DFT results

Compound & Case & Method & Remark & Result \\
\hline
monoclinic (P21/c) HfO2 with Y on 6.25% of the cation sites and compensating vacancies on 1.56% of the O sites & clamped to the polar phase's (001) plane at +1% biaxial strain, in its own lowest orientation, one quasi-random Hf30Y2O63 cell & r²SCAN+rVV10 & - & mean Born effective charge of Y 3.91 e; mean Born effective charge of Hf 5.10 e; mean Born effective charge of O -2.55 e \\
Y,Ce-codoped polar orthorhombic (Pca2_1) HfO$_{2}$ with Y on 12.5% and Ce on 6.25% of the cation sites and compensating vacancies on 3.12% of the O sites & relaxed lattice parameters and positions (zero stress), one Hf$_{26}$Y$_{4}$Ce$_{2}$O$_{62}$ SQS, no configurational averaging & r²SCAN+rVV10 & the polar phase is strongly distorted & mean Born effective charge of Y 3.94 e; mean Born effective charge of Hf 5.19 e; mean Born effective charge of Ce 5.25 e; mean Born effective charge of O -2.60 e \\